| compound | case | theory | remark | result |
|---|---|---|---|---|
| pristine RuAl(110) | surface Ru atom (bonded to 6 Al and 4 Ru, and to C of the adsorbate; 0.1 Å above the adsorbate-free surface's top heavy atom) beside reacted SiMe3(OMe) (split into C3H9OSi (on Al and Ru) and CH3 (on Al and Ru)), surface coverage 1.00 nm⁻² | r2SCAN ΔSCF on r2SCAN+rVV10 geometries | its lab check passed, but had no case like this; its calibration, in a metal, may not carry over; other products may be lower | ruthenium 3d5/2 electron binding energy below the Fermi level after calibration against a single experimental peak 278.79 eV |
| the gas-phase reaction Ga(OH) → Ga + OH | - | ωB97M-V//PBE0-D3(BJ) | not checked against measurements | bond dissociation enthalpy, ΔH_298 453.2 kJ mol⁻¹; reaction free energy at 298 K and 1 bar 422 kJ mol⁻¹; reaction free energy at 500 K and 1 bar 400 kJ mol⁻¹; reaction free energy at 700 K and 1 bar 378 kJ mol⁻¹ |
| the reaction Ti(NH)Br* → TiNBr* + H* on N/Ti-terminated TiN(100) | - | rev-vdW-DF2 | the barrier may be too low, as DFT didn't follow the whole path | breaking N-H bond distance at the TS 1.44 Å; imaginary frequency of the transition state (magnitude, rigid slab) 1209 cm-1; net charge on the adsorbate at the saddle point (Bader partitioning) -0.56 e; ZPE correction to E$_a$,fwd -0.10 eV |
| reaction Ir(EtCp)* + O* → Ir(cyclo[C(CHCH3)CHCHCHCH])* + OH* on Ir(111) | - | rev-vdW-DF2 | this method puts whole depositions too far uphill | ΔE of reaction with adsorbates at infinite separation 0.42 eV |
| gas-phase reaction NbH3Cp2 → NbH2Cp2 + H | - | r2SCAN+rVV10//PBE0-D3(BJ) | not checked against measurements | enthalpy change for the reaction at 298 K 250.9 kJ mol⁻¹ |
| gas-phase reaction WCp2H2 + H2O → WCpH2(OH) + CpH | - | ωB97M(2)//PBE0-D3(BJ) | not checked against measurements; the barrier from the reactants' complex may be much higher | enthalpy of activation at 298 K (one step, relative to separated reactants) 180.4 kJ mol⁻¹ |
| the aqueous reaction HF + Si(OH)3(AsH2) → SiF(OH)3 + AsH3 | undissociated molecules at 1 mol/L in pure water, no explicit solvent | DLPNO-CCSD(T)/CBS//B3LYP-D4 plus ωB97M-V/SMD solvation | checked against only a few measurements; the continuum hydrates HF too weakly | ΔG of reaction (25 °C) -125.3 kJ mol⁻¹ |
| gas-phase reaction PMe3 + HF → PMe2F + CH4 | - | PBE0-D3(BJ) | - | imaginary frequency of the transition state (absolute value) 749 cm-1; transition-state F-H bond length (bond being broken) 1.358 Å; transition-state P-C bond length (bond being broken) 2.354 Å; d$_{TS}$(C-H), forming bond 1.227 Å; d$_{TS}$(P-F), forming bond 2.099 Å |
| amorphous phase of In-Ga-Zn-O with 2:3:1 cation stoichiometry | O atom (of a hydroxyl; neighbours Ga at 2.05 Å (which has 5 O), Ga at 2.09 Å (6 O), In at 2.38 Å (5 O); H at 0.969 Å; 0.97 Å from the defect) at interstitial H (charge -1; as a hydroxyl; nearest metals Ga at 2.3 Å, Ga at 2.4 Å, Ga at 2.5 Å, In at 2.5 Å and In at 2.8 Å) | LAK on r2SCAN geometries | such values missed their lab check; a learned potential made the glass; it may ionize in a larger cell; metals trap two of the electrons, and in HSE06 such forms are almost never as stable as charge +1 | NQCC C_Q for ¹⁷O -5.63 MHz; electric-field-gradient (EFG) asymmetry η 0.17 |
| amorphous phase of In-Ga-Zn-O with 1:3:6 cation stoichiometry | O atom (bonded to 1 In, 1 Ga and 1 Zn; 3.59 Å from the defect) at interstitial H (charge -1; as a hydroxyl; nearest metals Zn at 2.5 Å, Ga at 2.5 Å, In at 2.6 Å, Zn at 2.6 Å and Zn at 2.9 Å) | DFT (r2SCAN) | not checked against measurements; a learned potential made the glass; metals trap two of the electrons, and in HSE06 such forms are almost never as stable as charge +1; includes a lasting rearrangement of the glass; without the cell's charged background, about 0.2 eV higher per unit of positive charge; with the core hole its sign may differ | O 1s BE shift (initial state only) vs. mean O BE of the defect-free film -0.40 eV; O 1s BE shift (initial state only, same atom, defective minus pristine) 0.10 eV |
| Si(100)-(2×1), with one H on each dimer atom | band of the Si-Si stretch of Si bonded to C, two Cl and Si (mixed with the symmetric Si-Cl stretch of Cl bonded to Si; motion of the slab's own bonds; one mode per cell) at the reacting site after the step Si-H* + Si(nPr)Cl3 → Si-Si(nPr)Cl2* + HCl, 1.2 nm² cell | DFT (PBEsol) | the product may have lower forms | average length of the stretching bonds 2.347 Å |
| amorphous In-Ga-Zn oxide (In:Ga:Zn = 10:1:1) | In atom (bonded to 6 O at 2.09 to 2.26 Å), defect-free, quenched sample 3 | DFT (r2SCAN) | such values missed their lab check, which had only other elements; a learned potential made the glass | C_Q (e²qQ/h) of ¹¹⁵In 148 MHz; electric-field-gradient (EFG) asymmetry η 0.36 |
| ferroelectric orthorhombic HfO$_2$ | interstitial Mo diffusion, path: the lowest for long-range travel along one line, charge +2 | hybrid DFT (HSE06) | a change of spin could lower the barrier; not checked against measurements | migration barrier E$_m$ 3.22 eV |
| vacancy-compensated Co-doped Pca2₁ Hf$_{0.5}$Zr$_{0.5}$O$_2$, Co on 3.12% of cation sites and vacancies on 1.56% of O sites | zero stress, single Zr$_{16}$Hf$_{15}$CoO$_{63}$ SQS, homogeneous polarization switching via the tetragonal phase | r2SCAN+rVV10 | - | average anion displacement during polarization switching, measured against the cations 0.539 Å; Z* of an anion averaged over its travel -1.96 e |
| GaN | migration of the Fe$_{\mathrm{Ga}}$–V$_{\mathrm{Ga}}$ pair, path: the lowest for long-range travel within one plane, charge -3 | DFT (PBEsol) | a rival form or path lies close; the supercell may bias an open shell's anisotropy; not checked against measurements | lowest principal component of the activation elastic dipole tensor, transition state minus the orientation average of the ground state (positive if the crystal expands) -11.0 eV; second-largest eigenvalue of the migration dipole tensor P$_{sad}$ − ⟨P$_{gs}$⟩, ground state averaged over its orientations, positive sign for dilation -2.1 eV; largest principal value of the saddle-point elastic dipole tensor relative to the orientationally averaged ground-state dipole tensor (positive for lattice expansion) 3.1 eV |
| reaction Mo(CH3NCH2)(N(CH3)2)3* → Mo(N(CH3)2)3* + CH3NCH2* on Mo(110) | - | optB88-vdW//rev-vdW-DF2 | the same calculation in rev-vdW-DF2 missed its lab check | activation energy (E$_a$) relative to the adsorbed reactant state 0.37 eV |
| S_Si defect in the topmost plane of the Si-terminated (10$\bar{1}$2) surface of TaSi$_2$ | structural relaxation displaces sulfur from the site | r2SCAN+rVV10 on rescaled rev-vdW-DF2 geometries | the same calculation in rev-vdW-DF2 missed its lab check on pure metals | incorporation energy of S in place of Si (vs. gaseous H$_2$S less H$_2$ for S, crystalline Si for the removed atom) -0.85 eV; solute segregation energy (zero at the corresponding site 4.2 Å deep, negative where this site is more stable) -1.62 eV |
| wurtzite AlN with Mg on 25% of the cation sites and Zr on 25% of the cation sites | stress-free, one quasi-random Al24Mg12Zr12N48 cell | DFT (r2SCAN) | - | open-circuit LA velocity along c, v$_L$^D 7.78 km s⁻¹ |
| SiH3SiH2SiH2 adsorbed on Ni-terminated δ-Ni2Si(100) (axes b < a < c) | - | RPBE//rev-vdW-DF2 | the same calculation in rev-vdW-DF2 missed its lab check; an adsorbate has partly split | formation energy relative to SiH$_4$(g) and H$_2$(g) -2.49 eV |
| bare Al(111) | intact adsorbed EtSH, coverage 0.91 per nm² | r2SCAN on r2SCAN+rVV10 geometries | - | WF after adsorption 3.35 eV |
| Al(CH3)2Cp adsorbed on Al/Ni-terminated NiAl(110) | - | optB88-vdW//rev-vdW-DF2 | the same calculation in rev-vdW-DF2 missed its lab check on binding energies | Gibbs adsorption energy within the harmonic approximation at 200 °C and 10 Pa 0.35 eV; Gibbs adsorption energy within the harmonic approximation at 300 °C and 10 Pa 0.66 eV; Gibbs adsorption energy within the harmonic approximation at 400 °C and 10 Pa 0.96 eV |
| Mo(NH$_2$)F* rearrangement to Mo(HF)(NH)* over Mo/N-terminated β-Mo$_2$N(001) | - | RPBE//rev-vdW-DF2 | - | activation energy (E$_a$) relative to the adsorbed reactant state 2.25 eV |
| gaseous Mo(C6H6) | name: (benzene)molybdenum | CCSD(T)//ωB97X-D3(BJ) | not checked against measurements | IE_v 5.93 eV; AIE 5.93 eV; EA_v 0.57 eV; adiabatic electron affinity (AEA) 0.65 eV; first VDE of the corresponding monoanion 0.60 eV |
| vacancy-compensated Gd-doped Pca2₁ ZrO$_2$, Gd on 6.25% of cation sites and vacancies on 1.56% of O sites | (001) growth plane, -3% biaxial strain, disorder represented by a single quasi-random Zr$_{30}$Gd$_2$O$_{63}$ supercell | DFT (PBEsol) | not checked against measurements; 4f levels left out | computed energy gap (counting any defect levels) 3.6 eV |